{"formula": "wurtzite AlN", "sg": "P63mc", "case": "Ca on Al's site next to Si on Al's site, charge +1, spin 1/2, about C1 symmetry, nucleus: Ca with 5 N at 2.17 to 2.88 Å, part of the defect, 2.22 Å from the atom with the most spin", "xc": "HSE", "CQ(⁴³Ca) [MHz]": -3.15, "nuclear quadrupole coupling asymmetry η": 0.25, "Voronoi spin population of the atom [electrons]": 0.048, "site-projected net spin of s character (PAW sphere) [electrons]": 0.005, "atomic p spin population ρp (PAW sphere) [electrons]": 0.014, "d contribution to the site's PAW-sphere spin magnetisation [electrons]": 0.032}
{"formula": "monoclinic gallium(III) oxide", "case": "calcium-for-gallium substitution, charge +1, spin 1, on the Ga site with 6 O at a mean 2.00 Å, about C1 symmetry, nucleus: Ca with 6 O at 2.16 to 2.31 Å, part of the defect, 2.31 Å from the atom with the most spin", "xc": "HSE", "CQ(⁴³Ca) [MHz]": -3.35, "nuclear quadrupole coupling asymmetry η": 0.67, "Voronoi spin population of the atom [electrons]": -0.002, "site-projected net spin of s character (PAW sphere) [electrons]": -0.002, "d contribution to the site's PAW-sphere spin magnetisation [electrons]": -0.003}